[DFT-PBE] hexagonal InAlTe3 (P6_3/mmc): cell volume per atom = 32.3 A^3/atom
[DFT (LDA)] cubic perovskite cesium cadmium fluoride (Pm-3m), -0.8% biaxial strain in the (001) plane: cell volume per atom = 16.7 A^3/atom
[optB88-vdW] YS (Fm-3m), on the lattice of LaS: calculated VBM–CBM gap = 0.00 eV [measured: unstrained YS (Fm-3m): band gap = 0 eV (a metal, no gap)]
[BLYP] orthorhombic Ba3HfF10 (Pmmm) (remark: doubtful: it includes the strain energy of another functional's geometry): formation enthalpy = -4.06 eV per atom